compound, symmetry, functional, remark, hole mass in the heaviest direction [mₑ]
KTb₂I₇ (potassium terbium iodide), C2/m, r2SCAN+rVV10, or more, 50
Cs₂PrTe₂Br, P3̄m1, r2SCAN+rVV10, or more, 50